Al on Ti's site at the top of the slip by 1/3[-12-10] on (10-10) in Ti (P63/mmc) was studied in RPBE on r2SCAN geometries (remark: not checked against measurements), where its segregation energy at the site closest to the fault plane (negative = bound) equals 0.229 eV and its segregation energy at the lowest-energy site near the fault (negative = bound) equals -0.057 eV.
Within RPBE on rescaled rev-vdW-DF2 geometries, P_Si in ScSi(010) (Sc-terminated, site depth 0.4 Å) (axes c < a < b) (remark: the same calculation in rev-vdW-DF2 missed its lab check on pure metals; reference state: run without spin, though it may be magnetic) is found to have a ΔE$_{seg}$ (this site minus the equivalent site at 5.4 Å depth) of 0.08 eV.
Substitutional Be solute on the B site at a coherent (111) twin boundary in BP (boron phosphide) (F$\bar{4}$3m) (a rotation twin, charge -1) was studied in PBEsol on rescaled r2SCAN geometries (VASP) (remark: not checked against measurements; uncertain by about 0.005 eV from the potential step across the fault), where its dopant segregation energy at the site closest to the fault plane, taken from the side of the polar fault with the lower dopant energy, negative values meaning segregation is favored equals -0.025 eV and its minimum segregation energy over sites near the planar fault, for the side of the polar fault on which the defect has the lower energy, negative if bound to the fault equals -0.050 eV.
a single Al_N substitutional defect in the first atomic layer of TiN(100) (Al relaxes off the site) was studied in r2SCAN+rVV10 on rescaled rev-vdW-DF2 geometries (remark: the same calculation in rev-vdW-DF2 missed its lab check on pure metals; reference state: run without spin, though it may be magnetic), where its ΔE$_{seg}$ (this site minus the equivalent site at 4.3 Å depth) equals -5.61 eV.
Nb in place of one Si atom in the top plane of the Si-terminated MnP-type RhSi(011) surface (axes b < a < c) was studied in RPBE on rescaled rev-vdW-DF2 geometries (remark: the same calculation in rev-vdW-DF2 missed its lab check on pure metals; reference state: a whole plane shifted sideways, so it may depend on the slab's size), where its ΔE$_{seg}$ (this site minus the equivalent site at 4.2 Å depth) equals -0.17 eV.
Within PBEsol on rescaled r2SCAN geometries (VASP), Li in an interstitial site at the coherent twin boundary with (111) twin plane in InP (indium phosphide) (F$\bar{4}$3m) (a rotation twin, charge +1) (remark: not checked against measurements; uncertain by about 0.005 eV from the potential step across the fault) is found to have a minimum segregation energy over sites in the planar fault, for the side of the polar fault on which the defect has the lower energy, negative if bound to the fault of 0.005 eV and a minimum segregation energy over sites near the planar fault, for the side of the polar fault on which the defect has the lower energy, negative if bound to the fault of -0.005 eV.
Within r2SCAN (VASP), Ca on B's site at the coherent twin boundary on (111) in BAs (F-43m) (a rotation twin, charge -1) (remark: not checked against measurements; a lower structure may be missing; uncertain by about 0.005 eV from the potential step across the fault) is found to have a dopant segregation energy at the site closest to the fault plane, taken from the side of the polar fault with the lower dopant energy, negative values meaning segregation is favored of -0.128 eV and a minimum segregation energy over sites near the planar fault, for the side of the polar fault on which the defect has the lower energy, negative if bound to the fault of -0.521 eV.
Within RPBE on rescaled rev-vdW-DF2 geometries, S in place of one Ti atom 1.3 Å below the Si-terminated C49-TiSi2(021) surface (axes a < c < b, S relaxes off the site) (remark: the same calculation in rev-vdW-DF2 missed its lab check on pure metals; the real surface would probably be partly covered by its own adatoms; metastable, as the impurity lies lower away from the site; reference state: metastable, as a structure with a displaced host atom lies lower) is found to have a ΔE$_{seg}$ (this site minus the equivalent site at 4.5 Å depth) of -1.88 eV.
Substitutional Ca solute on the Pt site at a coherent (111) twin boundary in Pt (platinum) (Fm$\bar{3}$m) was studied in PBEsol on r2SCAN geometries (remark: not checked against measurements), where its segregation energy at the site closest to the fault plane (negative = bound) equals -0.063 eV and its segregation energy at the lowest-energy site near the fault (negative = bound) equals -0.139 eV.
Li_i at the (0001) triple Shockley SF (5,3) in SiC (silicon carbide) (P6$_{3}$mc) (4H polytype, Zhdanov numbers counted towards the Si face, charge +1) was studied in r2SCAN (VASP) (remark: not checked against measurements; uncertain by about 0.01 eV from the potential step across the fault), where its segregation energy at the lowest site near the fault centre, negative if bound, from the lower-energy side of the polar fault equals 0.066 eV.
Within PBEsol on rescaled r2SCAN geometries (VASP), C-site O at the (111) ISF in C (carbon) (Fd$\bar{3}$m) (charge 0) (remark: not checked against measurements) is found to have a segregation energy at the site closest to the fault plane (negative = bound) of -0.370 eV.
Within PBEsol on r2SCAN geometries, S-site Sb at the (111) ISF in ZnS (zinc sulfide) (F$\bar{4}$3m) (charge -1) (remark: not checked against measurements) is found to have a dopant segregation energy at the site closest to the fault plane, taken from the side of the polar fault with the lower dopant energy, negative values meaning segregation is favored of 0.012 eV and a minimum segregation energy over sites near the planar fault, for the side of the polar fault on which the defect has the lower energy, negative if bound to the fault of 0.005 eV.
Substitutional N solute on the P site at a coherent (111) twin boundary in GaP (gallium phosphide) (F$\bar{4}$3m) (a rotation twin, charge 0) was studied in r2SCAN (VASP) (remark: not checked against measurements), where its segregation energy at the site closest to the fault plane (negative = bound) equals 0.014 eV, its segregation energy at the lowest-energy site near the fault (negative = bound) equals 0.001 eV and its change in the fault energy per 1% of sites (of the P sites, estimated for a dilute random solution) equals -0.3 mJ/m².
Re substituting for Os at the I2 intrinsic stacking fault on (0001) in Os (osmium) (P6$_{3}$/mmc) was studied in PBEsol on r2SCAN geometries (remark: not checked against measurements), where its segregation energy at the site closest to the fault plane (negative = bound) equals 0.044 eV and its segregation energy at the lowest-energy site near the fault (negative = bound) equals -0.011 eV.
O on S's site at the I2 stacking fault on (0001) in CdS (P63mc) (charge 0) was studied in r2SCAN meta-GGA (remark: not checked against measurements), where its segregation energy at the site closest to the fault plane (negative = bound) equals 0.028 eV, its segregation energy at the lowest-energy site near the fault (negative = bound) equals 0.001 eV and its change in fault energy per 1% of sites, estimated for a dilute random solid solution equals 0.2 mJ/m².
Cu_Ni in NiAl(100) (Al-terminated, site depth 1.4 Å) was studied in rev-vdW-DF2 (remark: this method missed its lab check on pure metals), where its ΔE$_{seg}$ (this site minus the equivalent site at 4.3 Å depth) equals -0.01 eV.